First-principles data

At the PBE0 level, ordered In₀.₂Sc₀.₈N (I4/m, tetragonal) ((001) biaxial strain, ε∥ = +1.5%, ε⊥ = 0) shows a calculated band gap of 2.70 eV.
At the PBEsol+DMFT level, LaGeNbO₆ (P3̄1c, trigonal) shows a calculated band gap of 4.50 eV.
At the DFT (LDA) level, Cd₃Cr (Pm3̄m, cubic) (remark: not the ground state) shows a calculated band gap of 0.00 eV.
According to HSE06+D3, C₇H₉N (Fdd2, orthorhombic) (P = 2 GPa) has a calculated band gap of 5.25 eV.
According to DFT (LDA), C₁₄H₁₀In₂Cl₄O₄ (P1̄, triclinic) (lattice parameters set to C₁₄H₁₀Al₂Cl₄O₄ values) has a calculated band gap of 3.03 eV.
According to DFT (PBEsol), ZrVCN (R3m, rhombohedral) has a calculated band gap of 0.00 eV.
According to DFT (r2SCAN), BiAs₃Se₆ (P2₁/m, monoclinic) (-0.75% biaxial strain parallel to (001)) has a calculated band gap of 0.68 eV.
At the hybrid DFT (HSE06) level, ZrMnLiS₄ (Imma, orthorhombic) shows a calculated band gap of 0.00 eV.